Simulation summary

According to PBEsol, Si7C in #215 has a density of states within about 0.2 eV of the Fermi level of 0.067 states/eV per atom, a shear modulus (Hill average) of 70.05 GPa, a Young's modulus (Hill average) of 173.4 GPa, an elastic constant C11 of 180.7 GPa, an elastic constant C12 of 74.90 GPa and an elastic constant C44 of 84.52 GPa.
At the SCAN level, InBAsSb in Pmm2 shows a density of states within about 0.2 eV of the Fermi level of 0.454 states/eV per atom and a mean Fermi velocity of 6.606 10⁵ m/s.
At the r²SCAN level, Ga3Ta2 in #83 shows a density of states within about 0.2 eV of the Fermi level of 0.448 states/eV per atom.
At the SCAN level, CoRe6Mo in #187 (remark: doubtful: the average over energy may be far from the value at the Fermi level itself, and can even change the other way) shows a density of states within about 0.2 eV of the Fermi level of 0.774 states/eV per atom.